ωB97M-V/SMD//B3LYP-D4 run on the second transition state in the aqueous cleavage of the Ge-Si bond of Ge(OH)3-SiH3 (a cluster model of SiGe) by NH2O⁻, 3 further explicit waters, etchant at 1 mol/L, associative path; at this point: Ge-Si breaks finished: bond order (Wiberg) of the Ge–Si linkage to the departing fragment = 0.14, IAO atomic charge at the Ge centre = 1.71 e, IAO charge on the leaving Si = -0.27 e
ωB97M-V/SMD//B3LYP-D4 run on second intermediate in the aqueous oxidation of the Ge-Si bond of GeH2F-SiH3 (a cluster model of SiGe) by HO2⁻, 3 further explicit waters, etchant at 1 mol/L, multistep oxidation; at this point: with the bond whole finished: bond order (Wiberg) of the Ge–Si linkage to the departing fragment = 0.57, IAO atomic charge at the Ge centre = 0.39 e, IAO charge on the leaving Si = 0.77 e